First-principles data

According to rev-vdW-DF2, Pt3Ru3MoTa (No. 187) has an electronic density of states near the Fermi level (within about 0.2 eV) of 0.608 states/eV per atom.
According to DFT-HSE06, AlGaNAs (No. 17) (+2% biaxial strain parallel to (010), zero out-of-plane strain) (remark: doubtful: the average over energy may be far from the value at the Fermi level itself, and can even change the other way) has an electronic density of states near the Fermi level (within about 0.2 eV) of 0.051 states/eV per atom.
According to DFT-r2SCAN, Cu2CdMgO4 (No. 160) has an electronic density of states near the Fermi level (within about 0.2 eV) of 0.357 states/eV per atom, a spin polarization around the Fermi energy of -78.67 % and a highest spin magnetic moment among all atomic sites of 0.651 μ_B.
At the TM level, SnGe5C2 (R3m) (-0.75% biaxial strain in the (0001) plane) shows an electronic density of states near the Fermi level (within about 0.2 eV) of 0.098 states/eV per atom.
According to M06-SX, AuLaGe (No. 187) has an electronic density of states near the Fermi level (within about 0.2 eV) of 0.340 states/eV per atom and an avg. Fermi velocity v_F of 6.301 10⁵ m/s.
At the DFT-HSE06 level, ZnPd2Mg (No. 65) shows an electronic density of states near the Fermi level (within about 0.2 eV) of 0.219 states/eV per atom and an avg. Fermi velocity v_F of 10.31 10⁵ m/s.
According to LDA (VWN), RuBaTe (No. 187) has an electronic density of states near the Fermi level (within about 0.2 eV) of 1.170 states/eV per atom, a Drude plasma energy ħω_p averaged over directions of 4.261 eV, a basal-plane Drude plasma energy ħω_p of 5.182 eV, a c-axis Drude plasma frequency of 0.866 eV, a mean ρ_0 × λ over crystal directions of 12.24 10⁻¹⁶ Ω m² and a basal-plane ρλ of 8.294 10⁻¹⁶ Ω m².
According to LAK, CsCl-type FeCo ((111) plane strained biaxially by -2%) has an electronic density of states near the Fermi level (within about 0.2 eV) of 0.308 states/eV per atom, an avg. Fermi velocity v_F of 7.035 10⁵ m/s, a spin polarization around the Fermi energy of -20.61 % and a highest spin magnetic moment among all atomic sites of 3.063 μ_B. Experiment gives unstrained FeCo (Pm-3m) an ordered moment of 2.9 μB (for Fe, ordered alloy, neutron diffraction and magnetometer).
According to v2-sregTM, NiAs-type scandium monotelluride ([1-100] axis strained uniaxially by +2%) has an electronic density of states near the Fermi level (within about 0.2 eV) of 0.837 states/eV per atom.
At the DFT-HSE06 level, VTa2Si2Ge (No. 65) shows an electronic density of states near the Fermi level (within about 0.2 eV) of 0.385 states/eV per atom.
According to DFT-r2SCAN, CuSrSb (No. 187) (lattice fixed to that of SrPtSb) has an electronic density of states near the Fermi level (within about 0.2 eV) of 0.177 states/eV per atom, an avg. Fermi velocity v_F of 3.515 10⁵ m/s, a Drude plasma energy ħω_p averaged over directions of 1.517 eV, a basal-plane Drude plasma energy ħω_p of 1.672 eV, a c-axis Drude plasma frequency of 1.146 eV and a mean ρ_0 × λ over crystal directions of 93.94 10⁻¹⁶ Ω m².
At the DFT-HSE06 level, TaHf3C4 (No. 47) shows an electronic density of states near the Fermi level (within about 0.2 eV) of 0.140 states/eV per atom.